First-principles data

compound; case; functional; remark; surface excess stress parallel to the cell edge of length 7.11 Å (positive values indicate tension) [N/m]; tension-positive surface stress at right angles to the cell's 7.11 Å side [N/m]; absolute off-diagonal component of the surface stress tensor, with one axis along the 7.11 Å cell edge [N/m]
substrate-free HfO2 film with a thickness of 5 cation layers, cut parallel to the (111) plane of the polar Pca21 crystal; polarization along c, 1 OH⁻ adsorbed on the positive surface and 1 H⁺ on the negative surface per 45 Å² cell; r2SCAN+rVV10; not checked against measurements; 5.52; 2.99; 0.07